First-principles data

formula; case; theory; remark; result
amorphous In-Zn-O with In:Zn = 1:1; "In atom (bonded to 5 O; 3.98 Å from the defect) at interstitial H (charge +1; as a hydroxyl; nearest metals Zn at 2.2 Å, Zn at 2.3 Å, In at 2.4 Å, Zn at 2.8 Å and In at 2.9 Å)"; LAK on r2SCAN geometries; "such values missed their lab check, which had only other elements; a learned potential made the glass"; ¹¹⁵In quadrupole coupling C_Q (eQV_zz/h) -297 MHz
gas-phase dissociation HfMeF⁻ → HfMe + F⁻; -; ωB97M-V//ωB97X-D3(BJ); not checked against measurements; ΔE of dissociation at 0 K 3.98 eV